Calculated properties

Compound; Space group; Theory; Unscreened plasma energy of free electrons [eV]; Least unscreened plasma energy over polarisations [eV]; Lowest plasmon [eV]; Sunlight absorbed by an opaque piece [%]; Daylight through a 10 nm film [%]; Width of hyperbolic range [eV]
AgFeLa₂N; P4/mmm; r2SCAN; 3.18; 3.10; 11.29; 47; 32; 0.00
YbPdSn2; Cmcm; r2SCAN; 3.94; 3.87; 13.24; 42; 25; 0.00